Calculated properties

Within DFT-HSE06, the diffusion step of B along the Si⁰–Si³⁺–S linkage (S-for-O substitution, charge +1) at the interface between (110) silicon and SiO₂ (entry 1 of model E, Si–Si distance 2.34 Å, Si–O–Si angle 115°) subjected to -3.0% strain is found to have an energy change ΔE of the diffusion jump of -0.280 eV and an activation energy for migration of 0.69 eV.
Within r²SCAN (VASP, on a learned potential's structure), selenium diffusion via the Si⁰–Si²⁺–O pathway at the SiO₂/Si(110) interface (model C, entry 10, d(Si–Si) = 2.40 Å, ∠Si–O–Si = 135°) is found to have an activation energy for migration of 1.76 eV.